r2SCAN predicts that NaCaLaF$_{6}$ in P3, no. 143 has an E(VB) − E(VB−1) of 0.00 eV.
r2SCAN predicts that Tb$_{3}$Cu$_{3}$Sb$_{4}$ in I$\bar{4}$3d, no. 220 has an E(VB) − E(VB−1) of 0.00 eV.
r²SCAN+rVV10 gives BS in P$\bar{3}$m1, no. 164 an E(VB) − E(VB−1) of 1.64 eV.
r²SCAN+rVV10 gives BiGeTe$_{3}$ in P$\bar{3}$1m, no. 162 an E(VB) − E(VB−1) of 0.58 eV.
r2SCAN gives Sr$_{3}$InN$_{3}$ in P6$_{3}$/m, no. 176 an E(VB) − E(VB−1) of 0.01 eV.
r²SCAN+rVV10 predicts that C4H16N2O8S2Zn in C2/m has an E(VB) − E(VB−1) of 0.00 eV.
r²SCAN+rVV10 gives Ag$_{3}$TeSe$_{3}$Cl in R3m, no. 160 an E(VB) − E(VB−1) of 0.44 eV.
r2SCAN gives NaScV$_{2}$O$_{7}$ in C2, no. 5 an E(VB) − E(VB−1) of 0.00 eV.